DFT results

Calculations on AlAs₃Ga₂ (P3m1) (biaxially strained by +3.6% in the (0001) plane) with DFT-PBEsol yield an energy relative to the unstrained cell of 27.76 meV/atom and a mean in-plane stress, positive in tension of 5.093 GPa.